Simulation summary

r2SCAN+U+rVV10 run on CrSbI6 (C2, monoclinic) finished: EFG Vzz (Cr) = -0.35 ×10²¹ V/m², asymmetry parameter η of the Cr EFG tensor = 0.16, Cr quadrupolar coupling constant CQ (absolute value) = 1.27 MHz, maximum chromium nuclear quadrupole resonance (NQR) frequency = 0.637 MHz, EFG Vzz (Sb) = 0.54 ×10²¹ V/m², asymmetry parameter η of the Sb EFG tensor = 0.74
r2SCAN+rVV10 run on C12H12Br2CdN2 (C2/c) finished: EFG Vzz (N) = -7.45 ×10²¹ V/m², asymmetry parameter η of the N EFG tensor = 0.10, N quadrupolar coupling constant CQ (absolute value) = 3.68 MHz, maximum nitrogen nuclear quadrupole resonance (NQR) frequency = 2.86 MHz, EFG Vzz (Cd) = 7.51 ×10²¹ V/m², asymmetry parameter η of the Cd EFG tensor = 0.65
r2SCAN run on Sc4RhIr2Ga (R-3m, rhombohedral) finished: EFG Vzz (Rh) = 0.35 ×10²¹ V/m², asymmetry parameter η of the Rh EFG tensor = 0.00, EFG Vzz (Ga) = -0.26 ×10²¹ V/m², asymmetry parameter η of the Ga EFG tensor = 0.00, Ga quadrupolar coupling constant CQ (absolute value) = 1.09 MHz, maximum gallium nuclear quadrupole resonance (NQR) frequency = 0.546 MHz
r2SCAN run on pyrochlore gadolinium stannate finished: EFG Vzz (Gd) = -18.4 ×10²¹ V/m², asymmetry parameter η of the Gd EFG tensor = 0.00, Gd quadrupolar coupling constant CQ (absolute value) = 566 MHz, maximum gadolinium nuclear quadrupole resonance (NQR) frequency = 283 MHz, EFG Vzz (Sn) = 8.43 ×10²¹ V/m², asymmetry parameter η of the Sn EFG tensor = 0.00
r2SCAN run on CoNi5 (Amm2, orthorhombic) finished: EFG Vzz (Co) = 1.11 ×10²¹ V/m², asymmetry parameter η of the Co EFG tensor = 0.75, Co quadrupolar coupling constant CQ (absolute value) = 11.3 MHz, maximum cobalt nuclear quadrupole resonance (NQR) frequency = 2.28 MHz
r2SCAN+rVV10 run on BaS3 (barium trisulfide) (P-421m, tetragonal) finished: EFG Vzz (Ba) = -3.11 ×10²¹ V/m², asymmetry parameter η of the Ba EFG tensor = 0.00, Ba quadrupolar coupling constant CQ (absolute value) = 17.7 MHz, maximum barium nuclear quadrupole resonance (NQR) frequency = 8.87 MHz
r2SCAN run on Ta8WMo2 (C2/m, monoclinic) finished: EFG Vzz (W) = -1.11 ×10²¹ V/m², asymmetry parameter η of the W EFG tensor = 0.87, EFG Vzz (Mo) = -0.61 ×10²¹ V/m², asymmetry parameter η of the Mo EFG tensor = 0.49, Mo quadrupolar coupling constant CQ (absolute value) = 0.323 MHz, maximum molybdenum nuclear quadrupole resonance (NQR) frequency = 0.093 MHz
r2SCAN run on Sc2Co3Si (P63/mmc, hexagonal) finished: EFG Vzz (Sc) = -0.77 ×10²¹ V/m², asymmetry parameter η of the Sc EFG tensor = 0.00, Sc quadrupolar coupling constant CQ (absolute value) = 4.12 MHz, maximum scandium nuclear quadrupole resonance (NQR) frequency = 0.882 MHz, EFG Vzz (Co) = -2.17 ×10²¹ V/m², asymmetry parameter η of the Co EFG tensor = 0.34